the gas-phase protolysis SiCl(CH3)3 + CH3C(O)OH → Si(CH3)3(OC(CH3)(O)) + HCl | ωB97M-V//ωB97X-D3(BJ) | reaction enthalpy at 298 K 5.2 kJ/mol | Gibbs energy of reaction at 100 °C and 1 bar 13.0 kJ/mol | Gibbs energy of reaction at 200 °C and 1 bar 15.4 kJ/mol | Gibbs energy of reaction at 300 °C and 1 bar 17.8 kJ/mol | Gibbs energy of reaction at 400 °C and 1 bar 20.2 kJ/mol
protolytic elimination of HF from RuO(NH2)2F2 + NH3 to form RuO(NH2)3F in the gas phase | CCSD(T)//ωB97X-D3(BJ) (remark: the same calculation in ωB97M-V missed its lab check on transition metals' reaction enthalpies) | reaction enthalpy at 298 K -9.0 kJ/mol
gas-phase oxidative addition of CH3OH to IrCl(CO)2 to form IrH(CH3O)Cl(CO)2 | r2SCAN-D4//ωB97X-D3(BJ) (remark: the same calculation in ωB97M-V missed its lab check on transition metals' reaction enthalpies) | reaction enthalpy at 298 K -49.5 kJ/mol
gas-phase ligand exchange Co(tmeda)Cl2 + AlI3 → Co(tmeda)ClI + AlClI2, tmeda: tetramethylethylenediamine | PW6B95-D3(BJ)//ωB97X-D3(BJ) (remark: not checked against measurements) | reaction enthalpy at 298 K -23.8 kJ/mol
gas-phase metathesis of MoI4 with SiH3N(CH3)2 to form Mo(N(CH3)2)I3 and SiH3I | PW6B95-D3(BJ)//ωB97X-D3(BJ) (remark: not checked against measurements) | reaction enthalpy at 298 K -3.6 kJ/mol
MoI4 + SiCl2 → Mo(SiCl2I)I3 (insertion, gas phase) | PBE0-D3(BJ)//ωB97X-D3(BJ) (remark: the same calculation in ωB97M-V missed its lab check on transition metals' reaction enthalpies; the bond is only partly broken in the product) | reaction enthalpy at 298 K -134.7 kJ/mol
the gas-phase ligand exchange IrF6 + GeH4 → IrHF5 + GeH3F | ωB97M-V//ωB97X-D3(BJ) (remark: not checked against measurements; strong spin-orbit coupling is left out) | reaction enthalpy at 298 K -70.2 kJ/mol | Gibbs energy of reaction at 100 °C and 1 bar -87.5 kJ/mol | Gibbs energy of reaction at 200 °C and 1 bar -91.7 kJ/mol | Gibbs energy of reaction at 300 °C and 1 bar -95.8 kJ/mol | Gibbs energy of reaction at 400 °C and 1 bar -99.8 kJ/mol
the gas-phase protolysis MoCp2Cl2 + HCOOH → Mo(HCOO)Cp2Cl + HCl | ωB97M-V//ωB97X-D3(BJ) (remark: this method missed its lab check on transition metals' reaction enthalpies) | reaction enthalpy at 298 K 21.7 kJ/mol | Gibbs energy of reaction at 100 °C and 1 bar 34.3 kJ/mol | Gibbs energy of reaction at 200 °C and 1 bar 37.7 kJ/mol | Gibbs energy of reaction at 300 °C and 1 bar 40.9 kJ/mol | Gibbs energy of reaction at 400 °C and 1 bar 44.1 kJ/mol